{"compound": "ordered Ga0.875Al0.125As", "space_group": "F-43m", "system": "cobalt substitutional on aluminum (Co_Al), ordered alloy, elemental reference states for all atomic chemical potentials", "method": "r²SCAN with HSE06 band edges", "remark": "not checked against measurements", "formation energy with Fermi level in mid gap [eV]": 1.62, "most stable charge with Fermi level in mid gap [e]": -1}
{"compound": "dimerized Ge(100) (2×1) fully covered by OH/H pairs, one per dimer, with the OH groups in line along one side of the row", "system": "Hf atom (in Cl3Hf; bonded to 3 Cl, and to 2 O of the surface) of reacted HfCl4 (split into Cl3HHfO (with OH from the slab, on O) and Cl (on Ge)), surface coverage 0.78 nm⁻²", "method": "r²SCAN ΔSCF on r²SCAN+rVV10 geometries", "remark": "not checked against measurements; other products may be lower; less sure for a transition metal in a compound", "initial-state part of the Hf 4f7/2 shift (relative to Hf bonded to 4 Cl in gaseous HfCl4) [eV]": -1.22}
{"compound": "transition state for O diffusion into Ni/Si-terminated NiSi(010)", "system": "axes b < a < c, the most weakly bound atom of an adsorbed layer of 10.4 O atoms/nm² (6 per cell), with the others left on the surface, between its most stable site on the surface and that up to 2.15 Å deep", "method": "rev-vdW-DF2", "remark": "a whole plane shifted sideways, so it may depend on the slab's size", "largest displacement of a host atom (in the cell, from all its O atoms together) [Å]": 1.19, "strain energy of the host lattice (in the cell, from all its O atoms together) [eV]": 3.57}
{"compound": "GaN", "system": "boron–boron defect pair (B_Ga–B_Ga), charge +1, C1 symmetry, local vibrational mode: the 9th highest of 13 found about its light atoms, in a phonon gap", "method": "r2SCAN meta-GGA", "remark": "its lab check passed, but had no case like this; further local modes may be missing", "isotope shift of the harmonic wavenumber (¹⁰B in place of ¹¹B at both of the defect's B) [cm-1]": 4.0}
{"compound": "α-quartz GeO2", "space_group": "P3121", "system": "hydrogen–nitrogen defect pair (H_i–N_O), charge +1, spin 1/2, about C1 symmetry, nucleus: O with 2 Ge at 1.74 to 1.75 Å, 3.16 Å from the atom with the most spin", "method": "HSE06 hybrid DFT", "isotropic ¹⁷O hyperfine coupling a [MHz]": -1.44, "axial ¹⁷O hyperfine coupling b (A∥ = a + 2b) [MHz]": -2.35, "quadrupole coupling eQVzz/h of ¹⁷O [MHz]": -7.33, "field-gradient asymmetry η": 0.45, "net spin on the atom (in its Voronoi cell) [electrons]": 0.012, "net p spin on the atom (in its PAW sphere) [electrons]": 0.010}
{"compound": "Co_Ti at the (131) twin boundary in C54 TiSi2", "system": "area per solute 0.73 nm², axis convention a < b < c", "method": "RPBE", "remark": "not checked against measurements", "segregation energy from a substitutional site in bulk TiSi2 (negative if bound) (most stable site) [eV]": -0.68}
{"compound": "vacuum-separated Hf0.5Zr0.5O2 (101) slab containing 8 cation planes and constructed from the non-centrosymmetric orthorhombic structure (space group Pca2_1)", "system": "polar axis: c, ordering: alternate Hf and Zr planes, adsorbate loading per face: 1 HF per 37 Å²", "method": "HSE06 on r²SCAN+rVV10 geometries", "remark": "not checked against measurements; it may have no barrier to the lower form; sensitive to the arrangement of H; only metastable; the k-mesh can miss a band edge", "electron affinity (from the bulk band edge, polarization's positive face) [eV]": 1.76, "electron affinity (from the bulk band edge, polarization's negative face) [eV]": 4.14}
{"compound": "ferroelectric o-phase (Pca21) Hf0.5Zr0.5O2 (001) layer between two grounded Mo (110) contacts", "system": "8 cation planes thick, ordered alloy, bcc Mo strained to fit the film, abrupt single-domain model, polarization counted from cubic fluorite, with Sc in place of all the outermost cations and 1/2 O removed for each outermost cation at its top interface, polarized toward the top interface, at the interface that the polarization points away from", "method": "r²SCAN+rVV10", "remark": "not checked against measurements; the film became distorted at an interface", "areal density of contacts from the film's Zr to the electrode's Mo [per nm²]": 13.9, "shortest length of contacts from the film's Zr to the electrode's Mo [Å]": 2.94, "mean length of contacts from the film's Zr to the electrode's Mo [Å]": 3.38}
{"compound": "m-ZrO2(001), clean surface", "system": "etch step CH2F2(g) → CH2F (on 1 O and 1 Zr) + F (on 2 Zr), with the surface's Zr-O parted (CH2F2 breaking its C-F bond), 1.07 nm² slab cell", "method": "transition-state theory on r²SCAN+rVV10", "remark": "not checked against measurements; the surface is metastable, as it has a lower form", "log10 of the rate of crossing the barrier in s⁻¹ (from the gas at 1 Torr, per free site, 250 °C)": -2.1, "log10 of the rate of crossing the barrier in s⁻¹ (from the gas at 1 Torr, per free site, 600 °C)": -0.5, "log10 of the rate constant of crossing the barrier in s⁻¹ (from the adsorbed state, 25 °C)": -5.9, "log10 of the rate constant of crossing the barrier in s⁻¹ (from the adsorbed state, 250 °C)": 2.0, "log10 of the rate constant of crossing the barrier in s⁻¹ (from the adsorbed state, 600 °C)": 6.2}
{"compound": "adsorbate-free amorphous Al2O3", "system": "etch step CH3F(g) → CH3 (on 1 O) + F (on 1 Al), with the surface's O-Al and O-Al formed, and O-Al parted (CH3F breaking its C-F bond), A_cell = 1.11 nm²", "method": "r²SCAN+rVV10", "remark": "one patch of a glass that a learned potential made", "highest occupied level of the slab (before the step, relative to vacuum) [eV]": -7.20, "lowest unoccupied level of the slab (before the step, relative to vacuum) [eV]": -2.90, "change in the cell's outward dipole (at the transition state, from the surface before the step) [e Å]": 0.41}
{"compound": "elementary step Ta(CH3)NCl2(ad) → TaNCl2(ad) + CH3(ad) on ε-TaN(10-11) terminated by N atoms", "method": "rev-vdW-DF2", "remark": "an earlier saddle may be higher", "Ta-C distance in the transition state (breaking bond) [Å]": 3.19, "magnitude of the transition state's imaginary frequency (rigid slab) [cm-1]": 148, "net Bader charge on the adsorbate in the transition state [e]": -0.97, "zero-point correction to the forward barrier [eV]": -0.02}
{"compound": "SiTi", "space_group": "Pnma", "system": "interstitial iodine (I_i) diffusion, at the energy minimum I displaces one Si atom and sits on its lattice site", "method": "r²SCAN+rVV10 on rescaled r²SCAN geometries", "remark": "not checked against measurements; the lowest interstitial has a host atom off its site, which may take a high barrier to reach; in the undisturbed crystal it would dissolve less, bind to vacancies much more strongly and perhaps move faster; the small cell strains the interstitial, raising its energy; the small cell strains the saddle, raising its energy", "migration barrier for diffusion along [100] (without zero-point energy) [eV]": 2.13, "migration barrier for diffusion along [100] (with zero-point energy from r2SCAN) [eV]": 2.12}
{"compound": "β-Si3N4", "space_group": "P63/m", "system": "P on Si's site, charge -3, P relaxed off the site, like an interstitial beside a vacancy, no free-carrier scattering, 1e20 defects/cm³, averaged over directions", "method": "PBEsol (partly with r²SCAN force constants) + T-matrix and Boltzmann transport", "remark": "the same calculation in r2SCAN missed its lab check on dopants that give free carriers; the defect's scattering is probably a little low; may not be converged in the phonon mesh; this method makes the pure crystal's conductivity far too high; a defect's relative effect may be much too large", "reduction of the lattice thermal conductivity at 300 K [%]": 59}
{"compound": "saddle point for the gas-phase In(CH3)3 + SiF4 → In(CH3)2F + SiF3CH3 ligand-exchange reaction", "system": "via the spin-singlet route", "method": "ωB97X-D3(BJ)", "Si-C distance (forming bond) [Å]": 2.35, "Si-C Mayer bond order (forming bond)": 0.51}
{"compound": "CH3CH2OH* → CH2CH2OH* + H* on Ru(0001) precovered with 2.9 PF3/nm²", "system": "slab cell with a surface area of 1.02 nm²", "method": "harmonic transition-state theory on r²SCAN+rVV10//rev-vdW-DF2", "remark": "the same calculation in rev-vdW-DF2 missed its lab check on clean surfaces' barriers", "log10 of the forward rate constant in s⁻¹ (200 °C)": 7.5, "log10 of the forward rate constant in s⁻¹ (300 °C)": 8.4, "log10 of the forward rate constant in s⁻¹ (400 °C)": 8.9, "log10 of the backward rate constant in s⁻¹ (300 °C, per site at unit coverages)": 5.8}
{"compound": "isolated Mn adatom at the A-type step (square microfacet) of Cu(111)", "method": "transition-state theory on PBEsol with r²SCAN+rVV10's prefactor", "remark": "the same calculation in r2SCAN+rVV10 missed its lab check on barriers; only a scale, as the barrier is under 3 kT", "rate per path of hopping on the terrace (25 °C) [s⁻¹]": 4.2e+11, "rate per path of hopping on the terrace (100 °C) [s⁻¹]": 5.5e+11, "rate per path of hopping on the terrace (250 °C) [s⁻¹]": 7.4e+11, "rate per path of hopping on the terrace (400 °C) [s⁻¹]": 8.8e+11}
{"compound": "non-crystalline In–Ga–Zn oxide with [In]:[Ga]:[Zn] = 1:1:2", "system": "Zn atom (bonded to 4 O; 3.72 Å from the defect) at an O vacancy (charge +2; the missing O was bonded to 1 Ga and 3 Zn; nearest metals Zn at 2.2 Å, Zn at 2.3 Å, Zn at 2.3 Å, Ga at 2.7 Å and Zn at 3.2 Å)", "method": "LAK on r²SCAN geometries", "remark": "such values missed their lab check; a learned potential made the glass", "quadrupole coupling C_Q of ⁶⁷Zn [MHz]": 12.4}
{"compound": "Si(GeH3)(OH)2-GeH3 + H2O2 reaction in water (Si–Ge bond oxidation, cluster model of SiGe)", "system": "no supplementary explicit waters, 1 mol·L⁻¹ etchant, one-step oxidation pathway", "method": "r²SCAN-D4/SMD//B3LYP-D4", "remark": "this method missed its lab check; ωB97M-V's barriers for Ge and SiGe are far above those from measured etch rates", "Gibbs energy barrier at 25 °C (largest rise from the reactants or any minimum reached first) [kJ/mol]": 69.2, "log10 of the Eyring rate per bond in s⁻¹ (25 °C, 1 mol/L of etchant)": 0.7}
{"compound": "aqueous reaction Si(NH2)3-NH2 + OH⁻ (Si–N scission, SiN_x cluster model)", "system": "4 additional explicit water molecules, 1 M etchant, associative mechanism", "method": "PBE0-D3(BJ)/SMD//B3LYP-D4", "remark": "this method missed its lab check; in ωB97M-V/SMD it lies below a neighboring minimum, so is no barrier from that side", "Gibbs energy of the second transition state relative to the separated reactants (H transfer, 25 °C) [kJ/mol]": 30.8}
{"compound": "hexagonal La2O3", "system": "hydrogen–yttrium defect pair (H_i–Y_La), charge +1, atom: O with 1 H at 0.98 Å, 5 La at 2.71 to 2.93 Å, 1 O at 2.87 Å and 1 Y at 3.09 Å, 1.0 Å from the defect", "method": "r2SCAN meta-GGA", "Bader charge of O (ground state) [e]": -1.40, "change in the Bader charge of O (from the perfect crystal) [e]": 0.04}
{"compound": "MnCl2(10-14)", "system": "reaction Mn* + 2 Cl* + CH3COOH(g) → Mn vacancy + MnCl(CH3COO)(g) + HCl(g) at a top Mn atom (originally bonded to 5 Cl), 1.58 nm² cell", "method": "ωB97M-V//r²SCAN+rVV10", "remark": "r2SCAN+rVV10 missed its lab check on which materials etch", "overall reaction energy per atom removed [eV]": 3.21}
{"compound": "rhombohedral BaTiO3", "space_group": "R3m", "system": "Fe on Ti's site", "method": "DD-RSH-CAM", "remark": "less sure for a partly filled d or f shell; the carriers may be the host's own; a charge may not be stable; this method missed its lab check", "transition level above valence band (+4/+1) [eV]": 0.97, "transition level below conduction band (+4/+1) [eV]": 4.22}
{"compound": "the ninth transition state in the aqueous cleavage of the Si-N bond of SiF2-NH in the ring SiF2NH(SiH2NH)3 (a cluster model of silicon nitride) by water (helped by H3PO4)", "system": "3 further explicit waters, etchant at 1 mol/L, associative path; at this point: Si-N breaks", "method": "B3LYP-D4/C-PCM", "Si-N distance (bond to the leaving group) [Å]": 2.455, "magnitude of the imaginary frequency [cm-1]": 154}
{"compound": "o-phase Hf0.5Zr0.5O2(100) on an amorphous Al2O3 layer", "system": "Al atom (bonded to 5 O at 1.79 to 1.86 Å; 2.4 Å from the defect's centre; 0.8 Å into the amorphous Al2O3 from the interface) at an O vacancy (charge +2; at the interface) in a stack", "method": "HSE06 ΔSCF", "remark": "atoms' shifts narrowly missed their lab check; one small model of the interface; the alloy is an ordered stand-in; the frozen core made Al's shifts 12% off in test molecules", "core-level Al 2p binding-energy shift (relative to the same atom without the defect) [eV]": 0.63}
{"compound": "(Sr, Ti)-codoped w-GaN with Sr on 25% and Ti on 25% of cation sites", "system": "fully relaxed Ga24Sr12Ti12N48 supercell, one special quasi-random structure", "method": "DFT (PBEsol)", "remark": "not checked against measurements", "longitudinal sound speed along c at open circuit [km/s]": 6.22}
{"compound": "breaking of the Ge-Si bond in a cluster model of SiGe, Ge(SiH3)(OH)F-SiH3, on reaction with HF in the aqueous phase", "system": "explicit solvation by 3 further H2O, 1 mol dm⁻³ etchant, associative mechanism as an alternative to the lowest route found", "method": "PBE0-D3(BJ)/SMD//B3LYP-D4", "remark": "this method missed its lab check; ωB97M-V's barriers for Ge and SiGe are far above those from measured etch rates", "Gibbs energy barrier at 25 °C (largest rise from the reactants or any minimum reached first) [kJ/mol]": 158.4}
{"compound": "indium gallium oxide (amorphous, 1 In per 1 Ga)", "system": "O atom (bonded to 4 In at 2.10 to 2.59 Å), defect-free quenched configuration #5", "method": "LAK on r²SCAN geometries", "remark": "such values missed their lab check; a learned potential made the glass", "quadrupole coupling C_Q of ¹⁷O [MHz]": 4.26}
{"compound": "ethanol adsorbed on the bare ZrN(100) surface", "system": "undissociated, 0.73 molecules/nm²", "method": "r²SCAN+rVV10", "deformation energy of the surface [eV]": 0.03, "deformation energy of the adsorbate [eV]": 0.02, "interaction energy of the deformed adsorbate and surface [eV]": -1.06, "nonlocal dispersion term of the adsorption energy [eV]": -0.27}
{"compound": "SeZn", "system": "hydrogen–vacancy defect pair (H_i–V_Zn), charge -1, C3v symmetry, local vibrational mode: the highest of 2, mainly a stretch of Se-H", "method": "PBEsol at r²SCAN's lattice", "harmonic wavenumber (64-site cell, one k-point) [cm-1]": 2099}
{"compound": "gas-phase protolysis Pt(acac)2 + HN(CH3)2 → Pt(N(CH3)2)(acac) + Hacac", "system": "Hacac: acetylacetone (enol), acac: acetylacetonate", "method": "transition-state theory with Eckart tunneling on ωB97M-V//ωB97X-D3(BJ)", "remark": "this method missed its lab check on rates", "log10 of the reaction probability per collision (100 °C, high-pressure limit)": -18.6, "log10 of the reaction probability per collision (200 °C, high-pressure limit)": -14.9, "log10 of the reaction probability per collision (300 °C, high-pressure limit)": -13.1, "log10 of the reaction probability per collision (400 °C, high-pressure limit)": -11.9}
{"compound": "amorphous In-Ga-Zn oxide (In:Ga:Zn = 2:1:2)", "system": "Zn atom (bonded to 4 O; 3.63 Å from the defect) at an O vacancy (charge +2; the missing O was bonded to 3 In and 1 Zn; nearest metals Zn at 2.0 Å, In at 2.2 Å, In at 2.6 Å, Zn at 2.8 Å and In at 3.2 Å)", "method": "r2SCAN meta-GGA", "remark": "not checked against measurements; a learned potential made the glass; without the cell's charged background, about 0.2 eV higher per unit of positive charge; with the core hole its sign may differ", "initial-state Zn 1s binding-energy shift (relative to its element's mean in the defect-free film) [eV]": -0.15, "initial-state Zn 1s binding-energy shift (relative to the same atom without the defect) [eV]": -0.12}
{"compound": "cobalt substituting for molybdenum next to one hydrogen adatom in free-standing monolayer 2H-MoS2", "method": "HSE06 hybrid DFT", "remark": "a hybrid suits the metal reservoir poorly; not checked against measurements", "formation energy when neutral (from hcp Co, H2 gas and bcc Mo) [eV]": 4.04}